First-principles data

We ran PET-OMat-S (machine-learned potential) on intermetallic V4CrCo (space group P4/mmm) and found that its ΔH_f is -0.1 eV per atom.

When Pt4NiPd3Au4Ga4 (space group I4mm) is calculated with DFT-r2SCAN, the ΔH_f is -0.4 eV per atom.